Q: What does r2SCAN ΔSCF give for a Hf–Ge defect pair (HfAl–GeAl) in α-aluminium oxide (charge -2, atom: Hf with 6 O at 1.98 to 2.21 Å, part of the defect) (remark: such values missed their lab check, which had only other elements; the frozen core may make Hf's shifts 10 to 20% too large)?
A: The Hf 4f initial-state CLS vs. Hf_Al (q = +1) is -2.42 eV.